Calculated properties

Compound  System  Theory  Remark  Segregation energy, E_seg = E(segregated) − E(most stable site in bulk W) [eV]
C interstitial at the asymmetric Σ75 (3 4̄ 0)/(2 1̄1 10) grain boundary in bcc W (52.2°)  ML-potential energy ranking 70 of 135 (1 = lowest energy), solute loading 0.66 atoms per nm²  GGA-PBEsol  not checked against measurements  -1.50